Simulation summary

At the HSE06 on r2SCAN geometries level, an O atom (bonded to 3 Ga; 2.85 Å from the defect) at interstitial H (charge -1; as H on metal; nearest metals Zn at 1.6 Å, Ga at 1.9 Å, Ga at 2.9 Å, Ga at 2.9 Å and Ga at 3.0 Å) in a-GaZnO (Ga:Zn = 2:1) (remark: such values missed their lab check; a learned potential made the glass; usually not the lowest form at this charge) shows a ¹⁷O quadrupole coupling C_Q (eQV_zz/h) of 5.41 MHz.

At the DFT (r2SCAN) level, an O atom (bonded to 1 In and 2 Ga at 1.83 to 2.29 Å) in amorphous 1:4:1 indium-gallium-zinc oxide (defect-free, melt-quenched sample 4) (remark: such values missed their lab check; a learned potential made the glass; the sign means little, as η is near 1) shows a ¹⁷O quadrupole coupling C_Q (eQV_zz/h) of 5.47 MHz and an asymmetry η<sub>Q</sub> of the quadrupole coupling tensor of 0.98.

According to HSE06 on r2SCAN geometries, an O atom (bonded to 2 Ga and 1 Zn at 1.83 to 2.03 Å) (the higher in coupling of 2 such) in amorphous Ga-Zn oxide (Ga:Zn = 1:1) (defect-free, quenched sample 6) (remark: such values missed their lab check; a learned potential made the glass) has a ¹⁷O quadrupole coupling C_Q (eQV_zz/h) of 5.31 MHz.

According to DFT (r2SCAN), an O atom (bonded to 2 In and 2 Zn; 3.48 Å from the defect) at an O vacancy (charge +2; the missing O was bonded to 1 In and 3 Zn; nearest metals Zn at 2.5 Å, In at 2.8 Å, Zn at 2.9 Å, Zn at 3.0 Å and Zn at 3.1 Å) in a-InZnO (In:Zn = 1:2) (remark: such values missed their lab check; a learned potential made the glass) has a ¹⁷O quadrupole coupling C_Q (eQV_zz/h) of -2.84 MHz and an asymmetry η<sub>Q</sub> of the quadrupole coupling tensor of 0.21.